Sr(001)/V-terminated V2AlC(0001) (211 MAX structure) interface / r2SCAN+rVV10 / interfacial work of separation: 1.87 J/m² / adhesion work (no more than twice the surface energy of the metal): 0.837 J/m² / equilibrium wetting angle θeq: 0 degrees / interlayer distance at the interface: 2.86 Å